First-principles data

r2SCAN molecular dynamics run on hydroxylated α-Al2O3(0001) with 15.3 bridging OH per nm², one impact of a neutral 25 eV Ar atom, incident along the normal, on a line that passes 1.44 Å from H 0.8 Å above the top and 0.95 Å from O at the top, slab at 0 K, depths below the host's highest atom, negative above it (remark: one trajectory, not a mean) finished: distance from the projectile to the nearest atom at 1.2 fs = 2.98 Å, distance from the projectile to the nearest atom at 7.1 fs = 2.43 Å, distance from the projectile to the nearest atom at 13 fs = 1.99 Å, distance from the projectile to the nearest atom at 19 fs = 1.88 Å, distance from the projectile to the nearest atom at 22.8 fs = 1.76 Å, distance from the projectile to the nearest atom at 26.9 fs = 1.70 Å
r2SCAN+rVV10 run on α-cristobalite SiO2(101) with 4.9 single silanols per nm², reaction O-SiH2Me* + O3 → O-SiH2(OOOMe)* (oxidant's insertion; following O-H* + SiH3Me → O-SiH2Me* + H2; the grafted Si is bonded to one O of the surface), 1.63 nm² cell finished: TS distance between the Si and O atoms that become bonded = 1.80 Å, TS distance between the C and O atoms that become bonded = 3.09 Å, d(Si–C) at the TS (bond cleaved) = 2.10 Å, lower bound on the imaginary frequency of the transition state = 214 cm^-1
detailed balance with unit sticking on optB88-vdW//rev-vdW-DF2 run on CO(ads) on NiAl(100) with Al termination (remark: the same calculation in rev-vdW-DF2 missed its lab check on binding energies) finished: log₁₀ of the desorption rate coefficient in s⁻¹ at 200 °C = -2.3, log₁₀ of the desorption rate coefficient in s⁻¹ at 300 °C = 1.0, log₁₀ of the desorption rate coefficient in s⁻¹ at 400 °C = 3.4
rev-vdW-DF2 run on OH-covered monoclinic HfO2(-111) (2.3 terminal OH nm⁻², 2.3 bridging OH nm⁻²), band of the C-C stretch of CH3 bonded to C (mixed with the rock of CH3 bonded to C; the lower in wavenumber of 2 such; one mode per cell) at the reacting site after the step OH* + EtSH → SEt* + H2O, 1.3 nm² cell (remark: such values missed their lab check in r2SCAN+rVV10; the product may have lower forms) finished: vibrational frequency in the harmonic approximation = 958 cm^-1
DFT-PBEsol run on In diffusion along the (11-22)[1-100] symmetric tilt grain boundary in hcp Ru (remark: the same calculation in r2SCAN missed its lab check) finished: migration energy of the In–vacancy pair on Ru sites along [1-100] = 2.44 eV, migration energy of the In–vacancy pair on Ru sites along [11-2-3] = 1.95 eV
DFT (r2SCAN) run on amorphous InGaZnO4 (cooled at 270 K/ps), O atom (bonded to 2 In, 1 Ga and 1 Zn; 2.72 Å from the defect) at two interstitial H from a split H2 (charge 0; as one H on metal and a hydroxyl; the metals nearest to either H are Zn at 1.7 Å, In at 2.1 Å, Zn at 2.5 Å, Zn at 2.5 Å and In at 2.7 Å) (remark: not checked against measurements; a learned potential made the glass; with the core hole its sign may differ) finished: initial-state O 1s core-level binding energy shift relative to the O average in the defect-free film = -0.28 eV, change in the atom's initial-state O 1s binding energy on introducing the defect = -0.14 eV
hybrid DFT (HSE06) run on monoclinic ZrO2 (space group P21/c), Se on O's site, on the 4e site with 3 Zr + 1 O neighbours at a mean 2.21 Å, with the pure elements as reservoirs (remark: not checked against measurements) finished: defect formation energy at the valence band maximum (q = -2) = 16.69 eV
r2SCAN with HSE06 band edges run on HZO (space group P21, no. 4), Sr_Zr defect, an ordered alloy, with the pure elements as reservoirs (remark: not checked against measurements) finished: ΔH_f (E_F = E_VBM + E_g/2) = 4.04 eV, favored charge state for the Fermi level at the gap center = -2 e
HSE06 on r2SCAN geometries run on amorphous indium-zinc oxide (1:1 In:Zn), O atom (bonded to 1 In and 2 Zn at 1.92 to 2.04 Å), defect-free, quenched sample 7 (remark: such values missed their lab check; a learned potential made the glass) finished: C_Q(¹⁷O) = 6.52 MHz
HSE06 + one-dimensional multiphonon theory run on rutile germania (space group P42/mnm, no. 136), Ag_Ge defect, net spin 1 μB at charge 0 and 2 μB at charge -1 (remark: other routes probably dominate; such values missed their lab check badly, and real capture can be far faster) finished: direct NMP electron capture cross section, 300 K, charge state 0 = 3.8e-23 cm², direct NMP electron capture cross section, 150 K, charge state 0 = 3e-23 cm², direct NMP electron capture cross section, 450 K, charge state 0 = 7.7e-23 cm², direct multiphonon electron capture coefficient at 300 K for the defect in charge state 0 = 8.6e-16 cm³/s, apparent activation energy for thermally activated electron capture, from σ_n(T) near 300 K, capture at charge 0 = 0.03 eV
transition-state theory with Eckart tunneling on PW6B95-D3(BJ)//ωB97X-D3(BJ) run on the gas-phase abstraction Ru(CH2CHCHCH2)(PhEt) + F → Ru(cyclo[C(CHCH3)CHCHCHCHCH])(CH2CHCHCH2) + HF, PhEt: ethylbenzene (remark: not checked against measurements; in ωB97M-V at 300 °C it's limited by collisions, so only an upper bound; overstated, as the saddle lies below the reactants) finished: log10 rate constant (cm3 molecule-1 s-1, 100 °C, high-P limit) = -9.3, log10 rate constant (cm3 molecule-1 s-1, 200 °C, high-P limit) = -9.2, log10 rate constant (cm3 molecule-1 s-1, 300 °C, high-P limit) = -9.2, log10 rate constant (cm3 molecule-1 s-1, 400 °C, high-P limit) = -9.2
DD-r2SCAN run on monoclinic gallium(III) oxide, H_i–S_O center, on the O site with 3 Ga neighbours at a mean 1.91 Å, net spin 1 μB at charge +2 and 0 μB at charge +1 (remark: one charge is never the lowest (negative U); the pair isn't bound at some charges) finished: generalised configuration coordinate offset ΔQ between the +2 and +1 charge states = 2.94 amu^½ Å, largest atomic displacement between the +2 and +1 charge states = 0.24 Å
RPBE//rev-vdW-DF2 run on SiH3Cl* → SiH3* + Cl* over RuSi(110) in the CsCl structure type, Ru/Si-terminated, carrying 6.2 CO/nm², 0.97 nm² cell (remark: it may split as it lands; the reactant is unbound in this method, so this means little) finished: energy barrier for the surface reaction from the adsorbed initial state = 0.91 eV
transition-state theory on RPBE//r2SCAN+rVV10 run on β-Si3N4(0001) with 6.0 NH2 and 6.0 NH per nm², reaction N-SiH(NH2)(NMe2)* + NH3 → N-SiH(NH2)2* + HNMe2 (co-reactant's ligand exchange; following N-H* + SiH(NMe2)3 → N-SiH(NMe2)2* + HNMe2 and then N-SiH(NMe2)2* + NH3 → N-SiH(NH2)(NMe2)* + HNMe2; the grafted Si is bonded to one NH of the surface), 1.50 nm² cell (remark: r2SCAN+rVV10 missed its lab check on barriers) finished: log10 of the reaction rate per free site (s⁻¹) from the gas phase at 1 Torr and 100 °C = -20.2, log10 of the reaction rate per free site (s⁻¹) from the gas phase at 1 Torr and 200 °C = -15.6, log10 of the reaction rate per free site (s⁻¹) from the gas phase at 1 Torr and 300 °C = -12.6, log10 of the reaction rate per free site (s⁻¹) from the gas phase at 1 Torr and 400 °C = -10.4
rev-vdW-DF2 run on adsorbate-free Pd(111) surface, ordered monolayer of the amine C4H11N (R-NH2 → RNH2*, R = butyl), 4.36 molecules per nm², 2 per cell (remark: this kind of calculation missed its lab check; r2SCAN+rVV10's magnetism here may be an artefact) finished: z_max(molecules) − z_max(uncoated surface), excluding H atoms = 5.7 Å
HSE06 on r2SCAN+rVV10 geometries run on (Si, C)-codoped rock-salt Al0.75Sc0.25N with 4.17% of the cations replaced by Si and 4.17% of the anions by C, stress-free, one quasi-random Al34Sc12Si2C2N46 cell (remark: the same calculation in r2SCAN+rVV10 missed its lab check) finished: ΔE vs. wurtzite (B4) = 210.2 meV per formula unit
r2SCAN-D4//ωB97X-D3(BJ) run on exchange reaction Ru(CH3)F4(g) + Al(CH3)3(g) → Ru(CH3)2F3(g) + Al(CH3)2F(g) (remark: not checked against measurements) finished: ΔH_rxn at 298 K = -128.6 kJ/mol
HSE06 (partly with r2SCAN force constants) + T-matrix and Boltzmann transport run on wurtzite zinc oxide (space group P63mc, no. 186), N_O defect, neutral, 1 unpaired electron, 1e20 defects/cm³, averaged over directions (remark: the same calculation in r2SCAN missed its lab check; leaves out scattering by the defect's spin or reorientation; the change in the bonds probably reaches beyond the atoms calculated) finished: reduction in lattice thermal conductivity at 300 K = 32 %, increase in thermal resistivity at 300 K = 8.7 m K/kW
LC-ωPBE-D3(BJ)/SMD//B3LYP-D4 run on aqueous-phase reaction between SiH2F(SiH3) and H2O forming SiHF(OH)(SiH3) and H2, undissociated molecules at 1 mol/L in pure water, no explicit solvent (remark: checked against only a few measurements) finished: Gibbs free energy change for the reaction at 25 °C = -76.8 kJ/mol
r2SCAN+rVV10 run on (001)-oriented GaAs with a clean c(4×4)α surface, reaction Sb(CH3)3(g) → Sb(CH3)2* + CH3* (dissociative adsorption; Sb(CH3)2 goes to the Ga atom and CH3 to the As atom) at the two atoms of one dimer (bare Ga and bare As), the dimer is the middle one of its block, 1.28 nm² cell (remark: this method missed its lab check on barriers; a lower path may exist) finished: E_a (relative to the adsorbed state) = 2.22 eV, TS energy vs. separated reactants = 1.03 eV, reverse activation energy = 2.16 eV
LAK on r2SCAN geometries run on amorphous gallium-zinc oxide (2:1 Ga:Zn), O atom (bonded to 3 Ga; 3.98 Å from the defect) at interstitial H (charge -1; as H on metal; nearest metals Zn at 1.6 Å, Zn at 1.7 Å, Zn at 2.8 Å, Ga at 3.0 Å and Zn at 3.1 Å) (remark: such values missed their lab check; a learned potential made the glass; usually not the lowest form at this charge) finished: C_Q(¹⁷O) = 4.17 MHz
dielectric-dependent r2SCAN hybrid on r2SCAN geometries run on C (space group Fd-3m), interstitial Na at the Lomer edge dislocation, Burgers vector 1/2⟨110⟩, line along ⟨110⟩, glide plane (001), core structure: 5/7 ring, one defect per 10.1 Å of line (remark: the same calculation in r2SCAN missed its lab check in Si; the crystal between the cell's cores is strongly sheared) finished: binding energy to the dislocation (positive = attractive) for a mid-gap Fermi level, charge state 0 at the core and +1 in the bulk = 10.19 eV
DD-PBE0 on HSE06 geometries run on 2H-aluminum nitride, Si_Al–Be_Al center, charge +1, spin 1/2, about Cs symmetry, nucleus: Si with 4 N at 1.77 to 1.78 Å, part of the defect, 4.97 Å from the atom with the most spin finished: spin density integrated over the atom's Voronoi cell = 0.001 electrons
PBEsol on HSE06 geometries run on wurtzite gallium nitride (space group P63mc, no. 186), P_N–Mg_Ga center, charge 0, spin 1/2, about C3v symmetry, nucleus: Mg with 3 N at 1.99 Å and 1 P at 2.49 Å, part of the defect, 2.49 Å from the atom with the most spin finished: C_Q(²⁵Mg) = 20.5 MHz, spin density integrated over the atom's Voronoi cell = 0.045 electrons